[PBEsol] GeSi3O8 (Cmmm), Nb substituting for Ge, 1 in 4 (remark: doubtful: it includes the strain energy of another functional's geometry): substitution energy = -1.5 eV
[rev-vdW-DF2] alpha-silicon nitride, S_N defect (site 4 of 4), site fraction 1/16 (remark: doubtful: it includes the strain energy of another functional's geometry): substitution energy = 4.7 eV
[r²SCAN] hafnium zirconium oxide (Hf3ZrO8) (Pmm2), Sc_Hf defect (site 1 of 2), site fraction 1/6 (remark: doubtful: it includes the strain energy of another functional's geometry): substitution energy = 3.1 eV
[PET-MAD-S 1.6 (machine-learned potential)] Ge2Si3 (P-1), Sb_Ge defect (next to 2 Ge and 2 Si), site fraction 1/16: substitution energy = 0.7 eV
[PBE] hafnium platinum silicide (HfPtSi) (Pnma), Ni_Pt defect, site fraction 1/8: substitution energy = 0.6 eV
[r2SCAN+rVV10] InB2AlP4 (Amm2), Sn substituting for Al (site 1 of 2), 1 in 4: substitution energy = 2.4 eV
[PBEsol] Ge3Si3N8 (R3), S_N defect (next to 2 Ge and 1 Si), site fraction 1/16 (remark: doubtful: it includes the strain energy of another functional's geometry): substitution energy = 3.9 eV
[r²SCAN] alpha-strontium disilicide, Al_Si defect, site fraction 1/16 (remark: doubtful): substitution energy = 0.1 eV
[PBEsol+D3(BJ)] MgCdSSe (P3m1), Al_Mg defect, site fraction 1/9 (remark: doubtful: it includes the strain energy of another functional's geometry): substitution energy = 2.0 eV
[PBE] cobalt copper silicide (CoCuSi4) (R-3m), As_Si defect (10-fold site), +4.5% (0001) biaxial strain ({111} of the parent cubic lattice), 1 out of 16 replaced (remark: doubtful: it includes the strain energy of another functional's geometry): substitution energy = 0.5 eV
[PET-OMat-S (machine-learned potential)] cobalt nickel silicide (Co3Ni2Si10) (P-1), Fe_Ni defect, site fraction 1/4: substitution energy = 0.3 eV
[MACE-MPA-0 (machine-learned potential)] LaSi2TaO8 (I-4m2), In_Si defect (site 2 of 2), site fraction 1/6: substitution energy = 4.1 eV
[PET-OMat-S+D3(BJ) (machine-learned potential)] WMoS3Se (P3m1), Bi_Se defect, site fraction 1/4: substitution energy = 1.6 eV
[PBEsol] PtPdSi (I-4m2), Co substituting for Pd, 1 in 8: substitution energy = 0.4 eV
[PET-OMat-S (machine-learned potential)] Ba3Ac intermetallic (P6_3/mmc), Sr_Ba defect, site fraction 1/18: substitution energy = 0.0 eV
[PBE] C11b niobium disilicide, Mo_Nb defect, site fraction 1/9 (remark: doubtful: it includes the strain energy of another functional's geometry): substitution energy = -0.1 eV
[rev-vdW-DF2] tungsten molybdenum selenide (WMoSe4) (P-6m2), In_W defect, site fraction 1/4: substitution energy = 4.2 eV
[PBE] potassium tetrachloroplatinate (P4/mmm), S_Cl defect, site fraction 1/16: substitution energy = 1.9 eV
[rVV10] SnGeBi4Te8 (P-1), Br_Te defect (site 2 of 4), site fraction 1/16: substitution energy = -0.5 eV
[SevenNet-0+D3(BJ) (machine-learned potential)] mercury cadmium zinc sulfide (HgCdZn2S4) (P3m1), Ga_Zn defect (site 2 of 2), site fraction 1/8: substitution energy = 0.2 eV
[PBE] Pd3Li3Al2 intermetallic (Pmm2), Ag_Pd defect (site 1 of 2), site fraction 1/12: substitution energy = 0.8 eV
[BLYP] Li2PdAl intermetallic (F-43m), Ge_Al defect, site fraction 1/8 (remark: doubtful: it includes the strain energy of another functional's geometry): substitution energy = 0.2 eV
[PBE+D3(BJ)] GeSiO4 (Cmmm), In substituting for Si, 1 in 4 (remark: doubtful: it includes the strain energy of another functional's geometry): substitution energy = 6.0 eV
[SevenNet-l3i5 (machine-learned potential)] InAlAsSb (P3m1), Sn_In defect, site fraction 1/9: substitution energy = 0.5 eV
[PET-OMat-S (machine-learned potential)] pyrite-type platinum diarsenide, Pd_Pt defect, site fraction 1/8: substitution energy = 0.6 eV
[RPBE] MoRuAl4 intermetallic (Cmmm), Pb_Al defect (next to 9 Al, 2 Mo and 3 Ru), site fraction 1/24 (remark: doubtful: it includes the strain energy of another functional's geometry): substitution energy = 2.0 eV
[r²SCAN] La3Ag4Sn4 (C2/m), Y substituting for La (6-fold site), 1 in 9 (remark: doubtful: it includes the strain energy of another functional's geometry): substitution energy = 0.4 eV
[LDA] GaAl3O6 (R3), Si substituting for Ga, 1 in 4: substitution energy = 1.5 eV
[PBE] Mg4P2Se (P4/mmm), Te_Se defect, site fraction 1/4 (remark: doubtful: it includes the strain energy of another functional's geometry): substitution energy = 1.4 eV
[PBE] CsRbO6Cl2 (R3m), Te_Cl defect (site 2 of 2), site fraction 1/6 (remark: doubtful): substitution energy = -1.4 eV
[vdW-DF2] niobium tungsten selenide (NbWSe4) (Pmma), Sb_Se defect (next to 1 Nb and 2 W), site fraction 1/16 (remark: doubtful: it includes the strain energy of another functional's geometry): substitution energy = 2.2 eV
[r²SCAN] trigonal selenium, Cl_Se defect, site fraction 1/27 (remark: doubtful: it includes the strain energy of another functional's geometry): substitution energy = 0.6 eV